According to PET-OMat-S (machine-learned potential), the (11-20) surface of Ru<sub>2</sub>CoCu [P-6m2] (5.2 Å thick film) has a surface formation energy of 2.43 J/m².